Computed values

We ran rev-vdW-DF2//r2SCAN+rVV10 on MoO2Cl2 adsorbed on a full inhibitor layer of butanethiol (bound by BuSH + OH* → C4H9S* + H2O; 3.0 per nm²) on hydroxylated monoclinic ZrO2(-111) facet bearing 4.5 bridging OH groups per square nanometer (A = 1.33 nm² per cell) (remark: not checked against measurements) and found that its energy change on adsorption of the intact molecule (negative if bound) is -1.84 eV.
We ran r2SCAN+rVV10 on the reaction CoCp2 → Co(C5H5)* + C5H5* (CoCp2 = bis(cyclopentadienyl)cobalt) on bare Mo(110) (1.12 nm² cell) (remark: this method missed its lab check on barriers; from a constrained structure, not a true saddle) and found that its apparent barrier (transition state vs. separated reactants) is -2.86 eV.